Computed values

Calculations on an O atom (bonded to 1 In, 1 Ga and 1 Zn at 1.87 to 2.14 Å) in amorphous InGaZnO4 (cooled at 270 K/ps) (defect-free, quenched sample 7) with HSE06 on r²SCAN geometries (remark: such values missed their lab check; a learned potential made the glass) yield a ¹⁷O quadrupole coupling constant (C_Q) of 3.48 MHz.